{"formula": "AlN", "case": "sodium on the aluminum site, lowest formation energy configuration for each q", "xc": "DFT-HSE06", "remark": "not checked against measurements", "lowest principal value of the elastic dipole (positive if it expands the crystal) (charge 0) [eV]": 12.3, "middle principal value of the elastic dipole (positive if it expands the crystal) (charge 0) [eV]": 13.2, "highest principal value of the elastic dipole (positive if it expands the crystal) (charge 0) [eV]": 13.4}
{"formula": "beta-Ga2O3", "sg": "C2/m", "case": "zinc at an interstitial site, at the energy minimum of the migration path", "xc": "DFT-r2SCAN", "remark": "a rival form or path lies close; not checked against measurements", "lowest principal value of the elastic dipole (positive if it expands the crystal) (charge +2, Fermi level at the valence band top) [eV]": 9.9, "middle principal value of the elastic dipole (positive if it expands the crystal) (charge +2, Fermi level at the valence band top) [eV]": 17.1, "highest principal value of the elastic dipole (positive if it expands the crystal) (charge +2, Fermi level at the valence band top) [eV]": 22.5}
{"formula": "beta-Si3N4", "case": "palladium on the silicon site, lowest formation energy configuration for each q", "xc": "DFT-HSE06", "remark": "the spin is unsure; the supercell may bias an open shell's anisotropy; not checked against measurements", "lowest principal value of the elastic dipole (positive if it expands the crystal) (charge 0) [eV]": 4.1, "middle principal value of the elastic dipole (positive if it expands the crystal) (charge 0) [eV]": 14.0, "highest principal value of the elastic dipole (positive if it expands the crystal) (charge 0) [eV]": 19.1}
{"formula": "alpha-Al2O3", "sg": "R-3c", "case": "carbon on the aluminum site complexed with interstitial oxygen, lowest formation energy configuration for each q", "xc": "DFT-HSE06", "remark": "not checked against measurements", "lowest principal value of the elastic dipole (positive if it expands the crystal) (charge -1, Fermi level at the valence band top) [eV]": 8.3, "middle principal value of the elastic dipole (positive if it expands the crystal) (charge -1, Fermi level at the valence band top) [eV]": 27.8, "highest principal value of the elastic dipole (positive if it expands the crystal) (charge -1, Fermi level at the valence band top) [eV]": 37.8}
{"formula": "diamond cubic Si", "sg": "Fd-3m", "case": "B on Si's site next to interstitial O, in its lowest form at each charge", "xc": "DD-r²SCAN", "lowest principal value of the elastic dipole (positive if it expands the crystal) (charge -1, Fermi level at the valence band top) [eV]": -9.3, "middle principal value of the elastic dipole (positive if it expands the crystal) (charge -1, Fermi level at the valence band top) [eV]": -8.6, "highest principal value of the elastic dipole (positive if it expands the crystal) (charge -1, Fermi level at the valence band top) [eV]": 6.6}
{"formula": "monoclinic HfO2", "case": "iridium at an interstitial site, lowest formation energy configuration for each q", "xc": "DFT-HSE06", "remark": "not checked against measurements", "lowest principal value of the elastic dipole (positive if it expands the crystal) (charge +1, Fermi level at the valence band top) [eV]": 6.4, "middle principal value of the elastic dipole (positive if it expands the crystal) (charge +1, Fermi level at the valence band top) [eV]": 12.7, "highest principal value of the elastic dipole (positive if it expands the crystal) (charge +1, Fermi level at the valence band top) [eV]": 22.1}
{"formula": "4H-SiC", "sg": "P63mc", "case": "magnesium on the silicon site, lowest formation energy configuration for each q", "xc": "DFT-r2SCAN", "remark": "not checked against measurements", "lowest principal value of the elastic dipole (positive if it expands the crystal) (charge -2, Fermi level at the valence band top) [eV]": 9.2, "middle principal value of the elastic dipole (positive if it expands the crystal) (charge -2, Fermi level at the valence band top) [eV]": 9.2, "highest principal value of the elastic dipole (positive if it expands the crystal) (charge -2, Fermi level at the valence band top) [eV]": 15.4}
{"formula": "ZnGaInO4", "sg": "P2/m", "case": "cobalt on the gallium site, ordered-cation model, ground-state structure for each q", "xc": "DFT-r2SCAN", "remark": "the supercell may bias an open shell's anisotropy; not checked against measurements", "lowest principal value of the elastic dipole (positive if it expands the crystal) (charge -1, Fermi level at the valence band top) [eV]": -1.3, "middle principal value of the elastic dipole (positive if it expands the crystal) (charge -1, Fermi level at the valence band top) [eV]": 2.4, "highest principal value of the elastic dipole (positive if it expands the crystal) (charge -1, Fermi level at the valence band top) [eV]": 5.1}
{"formula": "zinc-blende InP", "sg": "F-43m", "case": "interstitial P, in its lowest form at each charge", "xc": "DFT-HSE06", "lowest principal value of the elastic dipole (positive if it expands the crystal) (charge 0) [eV]": 5.8, "middle principal value of the elastic dipole (positive if it expands the crystal) (charge 0) [eV]": 8.0, "highest principal value of the elastic dipole (positive if it expands the crystal) (charge 0) [eV]": 16.2}
{"formula": "ordered Hf0.5Zr0.5O2", "sg": "Pc", "case": "oxygen divacancy, ordered alloy, ground-state structure in each charge state", "xc": "DFT-HSE06", "remark": "not checked against measurements", "lowest principal value of the elastic dipole (positive if it expands the crystal) (charge 0) [eV]": -8.9, "middle principal value of the elastic dipole (positive if it expands the crystal) (charge 0) [eV]": -3.9, "highest principal value of the elastic dipole (positive if it expands the crystal) (charge 0) [eV]": -2.8}
{"formula": "GaN", "case": "germanium on the nitrogen site, lowest formation energy configuration for each q", "xc": "DFT-r2SCAN", "remark": "not checked against measurements", "lowest principal value of the elastic dipole (positive if it expands the crystal) (charge -1, Fermi level at the valence band top) [eV]": 22.4, "middle principal value of the elastic dipole (positive if it expands the crystal) (charge -1, Fermi level at the valence band top) [eV]": 22.4, "highest principal value of the elastic dipole (positive if it expands the crystal) (charge -1, Fermi level at the valence band top) [eV]": 26.4}
{"formula": "C", "sg": "Fd-3m", "case": "B on C's site next to Mg on C's site, in its lowest form at each charge", "xc": "DD-r²SCAN", "lowest principal value of the elastic dipole (positive if it expands the crystal) (charge -1, Fermi level at the valence band top) [eV]": 23.8, "middle principal value of the elastic dipole (positive if it expands the crystal) (charge -1, Fermi level at the valence band top) [eV]": 37.6, "highest principal value of the elastic dipole (positive if it expands the crystal) (charge -1, Fermi level at the valence band top) [eV]": 37.6}
{"formula": "bixbyite In2O3", "sg": "Ia-3", "case": "Sc on In's site, in its lowest form at each charge", "xc": "DD-r²SCAN", "remark": "not checked against measurements", "lowest principal value of the elastic dipole (positive if it expands the crystal) (charge 0) [eV]": -2.9, "middle principal value of the elastic dipole (positive if it expands the crystal) (charge 0) [eV]": -2.7, "highest principal value of the elastic dipole (positive if it expands the crystal) (charge 0) [eV]": -2.6}
{"formula": "MnP-type NiSi", "sg": "Pnma", "case": "Zn on Ni's site", "xc": "DFT-PBEsol", "remark": "not checked against measurements", "lowest principal value of the elastic dipole (positive if it expands the crystal) [eV]": 4.3, "middle principal value of the elastic dipole (positive if it expands the crystal) [eV]": 7.1, "highest principal value of the elastic dipole (positive if it expands the crystal) [eV]": 8.3}